First-principles data

With HSE06, we obtain for CuV2O6 in P-1 (remark: relaxed again to a volume 8% larger than its try's, with a line 87% as strong at 895 cm⁻¹) a HSE06 frequency of the strongest IR mode of 498 cm⁻¹.
With HSE06, we obtain for Cu2CoSiO5 in C2/m (remark: with a line 88% as strong at 890 cm⁻¹) a HSE06 frequency of the strongest IR mode of 934 cm⁻¹.